Simulation summary

Q: What does HSE give for a Ga vacancy containing 2 extra H near the interface of an amorphous SiO2 film on amorphous InGaZnO4 (2.6 Å into the amorphous InGaZnO4 from interface 1) (remark: one site in one model; a metastable level; includes a wider rearrangement of the stack; an unsure charge correction; this method missed its lab check)?
A: The transition level above valence band of amorphous InGaZnO4 (+4/+3) is 1.39 eV.

Task: estimate the TASK result for O vacancy in the vicinity of the a-InGaZnO4/a-Al2O3 interface (5.1 Å into the amorphous Al2O3 from interface 2, at a site bonded to 3 Al) (remark: one site in one model; one charge is only metastable; the same calculation in HSE06 missed its lab check).
Answer: transition level above valence band of amorphous InGaZnO4 (+1/0) 2.49 eV

Task: estimate the HSE result for complex of one oxygen vacancy and 2 hydrogen atoms near the a-HfO2/a-InGaZnO4 interface (0.0 Å into the amorphous HfO2 from interface 1) (remark: one site in one model; one charge is only metastable; the passivant doesn't stay bonded at the defect; the defect moves or rebonds away from this site; includes a wider rearrangement of the stack; its depth differs with its charge; this method missed its lab check).
Answer: transition level above valence band of amorphous InGaZnO4 (+4/+3) 3.91 eV